Simulation summary

HSE06 predicts that Sr<sub>2</sub>CdSn<sub>3</sub> in Cm has a bulk modulus B<sub>0</sub> of 37 GPa.

HISS predicts that Ag<sub>2</sub>AuIn in P4/mmm has a bulk modulus B<sub>0</sub> of 98 GPa.

SevenNet-l3i5 (machine-learned potential) predicts that NbMo5 in Cmmm has a bulk modulus B<sub>0</sub> of 249 GPa.

PET-OMAD-S (machine-learned potential) predicts that Ga<sub>5</sub>PN<sub>2</sub>Sb<sub>2</sub> in R3m has a bulk modulus B<sub>0</sub> of 72 GPa.

PET-OMAD-S (machine-learned potential) gives ordered In<sub>0.4</sub>Ga<sub>0.4</sub>Al<sub>0.2</sub>P in Imm2 a bulk modulus B<sub>0</sub> of 73 GPa.

PBEsol predicts that TiNb<sub>2</sub>Mn in Immm has a bulk modulus B<sub>0</sub> of 184 GPa.

PET-MAD-S 1.6 (machine-learned potential) predicts that Al<sub>4</sub>NPAs<sub>2</sub> in P-42m has a bulk modulus B<sub>0</sub> of 95 GPa.

PBEsol predicts that SrY<sub>2</sub>Al<sub>9</sub> in R-3m has a bulk modulus B<sub>0</sub> of 73 GPa.

HISS gives AuZn<sub>2</sub>Al<sub>6</sub> in P-62m a bulk modulus B<sub>0</sub> of 65 GPa.

PBEsol predicts that BaIrNiAg in R3m has a bulk modulus B<sub>0</sub> of 71 GPa.

AM05 gives Sr<sub>2</sub>SbCl in R-3m a bulk modulus B<sub>0</sub> of 27 GPa.

PET-OMat-S (machine-learned potential) gives Ti<sub>4</sub>AuZn in P4/mmm a bulk modulus B<sub>0</sub> of 114 GPa.

PET-OMat-S (machine-learned potential) gives ordered Cd<sub>0.5</sub>Zn<sub>1.5</sub>AuAg<sub>3</sub> in C2/m a bulk modulus B<sub>0</sub> of 89 GPa.

CHGNet 0.3.0 (machine-learned potential) gives ZrNbSi<sub>2</sub>O<sub>7</sub> in C2 a bulk modulus B<sub>0</sub> of 116 GPa.

PBEsol gives ordered Zr<sub>1.5</sub>Ti<sub>0.5</sub>N in Amm2 a bulk modulus B<sub>0</sub> of 193 GPa.

PET-MAD-S 1.6 (machine-learned potential) predicts that CaTiPt2In in I-4m2 has a bulk modulus B<sub>0</sub> of 102 GPa.

PBEsol predicts that TaTi<sub>3</sub>Si<sub>2</sub>Ge<sub>2</sub> in Pm has a bulk modulus B<sub>0</sub> of 158 GPa.

HSE06 gives CaAuCu in Imm2 a bulk modulus B<sub>0</sub> of 62 GPa.

PET-OMat-S (machine-learned potential) predicts that Y<sub>2</sub>HfN in Immm has a bulk modulus B<sub>0</sub> of 76 GPa.

LDA predicts that LiSn2I5 in C2 has a bulk modulus B<sub>0</sub> of 21 GPa.

PET-OMAD-S+D3(BJ) (machine-learned potential) predicts that ordered Li<sub>2</sub>S<sub>0.5</sub>Se<sub>0.5</sub> in R-3m has a bulk modulus B<sub>0</sub> of 41 GPa.

PBEsol gives SrMgSe<sub>2</sub> in R-3m a bulk modulus B<sub>0</sub> of 54 GPa.

PET-OMat-S (machine-learned potential) gives FeCoSi4 in I422 a bulk modulus B<sub>0</sub> of 169 GPa.

PET-OMat-S (machine-learned potential) gives PbPtS2Se2 in Imm2 a bulk modulus B<sub>0</sub> of 29 GPa.